At the a mean-field microkinetic model on optB88-vdW//rev-vdW-DF2 (worse than guessing on published processes) level, thermal atomic layer deposition of Rh on Rh(111) from RhH(PF3)4 and O2, with RhH(PF3)4 dosed first (doses: 10 Pa for 2 s then 100 Pa for 10 s, with 5 s purges) (remark: this model missed its lab check; no growth of Rh, with solid RhO2 favoured; that may be false, as this functional puts deposition too far uphill; the precursor alone deposits more if its residues can form a compound) shows a net number of Rh atoms deposited per unit area per cycle at 300 °C of 0.10 atoms/nm² and a net number of Rh atoms deposited per unit area per cycle at 400 °C of 0.070 atoms/nm².